| Formula | Symmetry | Functional | Result |
|---|---|---|---|
| NaPdH3 | Pm-3m | r²SCAN | mean atomic volume 9.2 Å³/atom |
| Al8 Au4 Si1 Sr1 | P4mm, tetragonal | r²SCAN | mean Bader basin volume V_Bader of Sr 18.1 Å3; mean Bader basin volume V_Bader of Au 37.4 Å3; mean Bader basin volume V_Bader of Al 8.3 Å3; mean Bader basin volume V_Bader of Si 29.8 Å3 |